First-principles data

1. the C11b MoSi2(110) / 7 atomic planes of N-terminated rock-salt TaN(111) / C11b MoSi2(110) junction, listed from the bottom up, matched at 3:7:3 surface cells, strained by up to 3.3%, each crystal's close-packed rows turned from the last one's by 19° then 19°: DFT-r2SCAN (remark: this method missed its lab check; an idealized interface; a layer is distorted or partly rebuilt; counted to the lower form of the bare face) W$_{ad}$ of the TaN on the lower MoSi$_2$ 1.81 J m⁻², interfacial work of adhesion, TaN to upper MoSi$_2$ 1.66 J m⁻²
2. BCC V (110)/HCP Ru (0001) heterostructure, listed from the bottom up, strained by up to 2.5%, close-packed rows parallel: RPBE (remark: the same calculation in r2SCAN missed its lab check; an idealized interface) work of adhesion of Ru on V 4.95 J m⁻²
3. B20 CoSi(001) / 7 atomic planes of N-terminated rock-salt TaN(111) / B20 CoSi(001) junction, listed from the bottom up, matched at 5:12:5 surface cells, strained by up to 2.7%, each crystal's close-packed rows turned from the last one's by 7° then 7°: RPBE (remark: the same calculation in r2SCAN missed its lab check; an idealized interface; a layer is distorted or partly rebuilt; counted to the lower form of the bare face) W$_{ad}$ of the TaN on the lower CoSi 0.85 J m⁻², interfacial work of adhesion, TaN to upper CoSi 0.90 J m⁻²
4. the fcc Cu(111) / 1 atomic plane of rock-salt TiN(001) / fcc Cu(111) junction, listed from the bottom up, matched at 5:3:5 surface cells, strained by up to 2.3%, each crystal's close-packed rows turned from the last one's by 14° then 14°, the two leads aligned: DFT-PBEsol (remark: the same calculation in r2SCAN missed its lab check; an idealized interface) work of adhesion of the interface between the lower Cu and the TiN layer 1.84 J m⁻²